Q: What does r²SCAN give for neutral $\mathrm{C_{Si}}$ (site 2 of 4) in CSi$_4$ [C2/m] (30-atom cell)?
A: The average outward relaxation of the first-neighbor shell around the defect is -0.318 angstrom and the maximum change in position of a host atom is 0.387 angstrom.

Task: estimate the DFT-LDA result for neutral $\mathrm{V_{Ni}}$ (site 1 of 2) in RuNi$_2$AgAl$_4$ [P4/mmm] (32-atom cell).
Answer: average outward relaxation of the first-neighbor shell around the defect -0.010 angstrom and maximum change in position of a host atom 0.085 angstrom

Q: What does GGA-PBEsol give for neutral $\mathrm{V_{N}}$ (next to 2 Al, 1 In and 3 Sc) in Sc$_3$In$_2$AlN$_6$ [Cm] (36-atom cell)?
A: The average outward relaxation of the first-neighbor shell around the defect is 0.043 angstrom and the maximum change in position of a host atom is 0.538 angstrom.

Task: estimate the GGA-PBEsol result for neutral $\mathrm{V_{Nb}}$ (7-fold site) in Nb$_5$Se$_4$ [I4/m] (27-atom cell).
Answer: average outward relaxation of the first-neighbor shell around the defect -0.075 angstrom and maximum change in position of a host atom 0.146 angstrom

Task: estimate the r²SCAN result for a neutral Ga vacancy in CsGaS2-mC16 [C2/c] (32-atom cell).
Answer: average outward relaxation of the first-neighbor shell around the defect -0.079 angstrom and maximum change in position of a host atom 1.042 angstrom

Task: estimate the GGA-PBE result for neutral $\mathrm{V_{As}}$ (site 2 of 2) in ordered Ga$_{0.5}$Al$_{0.5}$As [C222] (24-atom cell).
Answer: average outward relaxation of the first-neighbor shell around the defect -0.099 angstrom and maximum change in position of a host atom 0.495 angstrom

Task: estimate the GGA-PBEsol result for neutral $\mathrm{Vac_{Nb}}$ in VNbO$_4$ [P2$_1$] (36-atom cell).
Answer: average outward relaxation of the first-neighbor shell around the defect 0.154 angstrom and maximum change in position of a host atom 0.259 angstrom

Task: estimate the GGA-PBEsol result for a neutral Te vacancy (next to 3 Cd and 1 Mn) in CdMnTe2 [Cm] (32-atom cell).
Answer: average outward relaxation of the first-neighbor shell around the defect -0.408 angstrom and maximum change in position of a host atom 0.957 angstrom

Task: estimate the r²SCAN result for neutral $\mathrm{V_{Br}}$ in ordered KBr$_{0.5}$Cl$_{0.5}$ [P4/mmm] (32-atom cell).
Answer: average outward relaxation of the first-neighbor shell around the defect -0.009 angstrom and maximum change in position of a host atom 0.033 angstrom

Q: What does DFT-LDA give for neutral $\mathrm{In_{Al}}$ in ordered In$_{0.5}$Al$_{0.5}$Sb [P-4m2] (32-atom cell)?
A: The average outward relaxation of the first-neighbor shell around the defect is 0.115 angstrom and the maximum change in position of a host atom is 0.115 angstrom.

Q: What does GGA-PBEsol give for neutral $\mathrm{V_{P}}$ (next to 1 Al, 1 Ga and 2 In) in InGaAlP$_3$ [Cm] (under +1.6% of biaxial strain in the (100) plane (on the ordered crystal's own axes), 36-atom cell)?
A: The average outward relaxation of the first-neighbor shell around the defect is -0.191 angstrom and the maximum change in position of a host atom is 0.418 angstrom.

Task: estimate the PBE+D3(BJ) result for neutral $\mathrm{Bi_{Se}}$ (site 3 of 3) in nevskite (BiSe) [P-3m1] (36-atom cell).
Answer: average outward relaxation of the first-neighbor shell around the defect 0.015 angstrom and maximum change in position of a host atom 0.123 angstrom

Task: estimate the GGA-PBEsol result for a neutral Al-on-Ga antisite in GaAlO3 [R3c] (40-atom cell).
Answer: average outward relaxation of the first-neighbor shell around the defect -0.053 angstrom and maximum change in position of a host atom 0.068 angstrom

Task: estimate the r²SCAN result for neutral $\mathrm{V_{Ga}}$ (site 4 of 6) in Ga$_3$P$_2$As [Cm] (36-atom cell).
Answer: average outward relaxation of the first-neighbor shell around the defect -0.143 angstrom and maximum change in position of a host atom 0.238 angstrom

Q: What does GGA-PBEsol give for a neutral O vacancy (site 1 of 4) in MgZn3O4 [P3m1] (32-atom cell)?
A: The average outward relaxation of the first-neighbor shell around the defect is -0.179 angstrom and the maximum change in position of a host atom is 0.283 angstrom.

Q: What does GGA-PBEsol give for a neutral N vacancy (next to 2 In and 4 Y) in YInN2 [P4/mmm] (32-atom cell)?
A: The average outward relaxation of the first-neighbor shell around the defect is 0.029 angstrom and the maximum change in position of a host atom is 0.078 angstrom.

Task: estimate the GGA-PBEsol result for a neutral Al-on-As antisite (site 1 of 4) in Al8As7Sb [C2] (32-atom cell).
Answer: average outward relaxation of the first-neighbor shell around the defect 0.074 angstrom and maximum change in position of a host atom 0.256 angstrom

Task: estimate the GGA-PBEsol result for neutral $\mathrm{V_{Ge}}$ (site 2 of 6) in ordered Sn$_{0.25}$Si$_{0.25}$Ge$_{0.5}$ [P3m1] (36-atom cell).
Answer: average outward relaxation of the first-neighbor shell around the defect -0.508 angstrom and maximum change in position of a host atom 0.509 angstrom

Task: estimate the GGA-PBEsol result for neutral $\mathrm{V_{Sc}}$ (site 2 of 3) in YSc$_5$N$_6$ [P-3m1] (36-atom cell).
Answer: average outward relaxation of the first-neighbor shell around the defect 0.164 angstrom and maximum change in position of a host atom 0.166 angstrom

Task: estimate the GGA-PBE result for neutral $\mathrm{S_{Se}}$ in ordered PbS$_{0.5}$Se$_{0.5}$ [R-3m] (28-atom cell).
Answer: average outward relaxation of the first-neighbor shell around the defect -0.056 angstrom and maximum change in position of a host atom 0.056 angstrom

Q: What does GGA-PBE give for neutral $\mathrm{V_{Sb}}$ in ordered In$_{0.25}$Ga$_{0.75}$Sb [P-43m] (32-atom cell)?
A: The average outward relaxation of the first-neighbor shell around the defect is -0.327 angstrom and the maximum change in position of a host atom is 1.253 angstrom.

Q: What does GGA-PBE give for neutral $\mathrm{Mg_{Ge}}$ in Mg$_2$TiGeO$_6$ [R3] (40-atom cell)?
A: The average outward relaxation of the first-neighbor shell around the defect is 0.137 angstrom and the maximum change in position of a host atom is 0.175 angstrom.

Task: estimate the GGA-PBEsol result for neutral $\mathrm{V_{Ga}}$ in ordered Ga$_{0.5}$Al$_{1.5}$O$_3$ [R3] (40-atom cell).
Answer: average outward relaxation of the first-neighbor shell around the defect 0.129 angstrom and maximum change in position of a host atom 0.215 angstrom

Task: estimate the GGA-PBE result for a neutral In vacancy in InAlO3 [R3m] (35-atom cell).
Answer: average outward relaxation of the first-neighbor shell around the defect 0.244 angstrom and maximum change in position of a host atom 0.302 angstrom